Calculated properties

When F2 on OH/H-terminated Ge(100)-(2×1), one of each per dimer, with the OH groups all on one side of the dimer row (coverage 0.78 per nm², reacted: split into 2 × F (on Ge), 1 F-F bond opened) is calculated with r2SCAN+rVV10, the min. d(F–Ge), adsorbate F to surface Ge is 1.75 Å.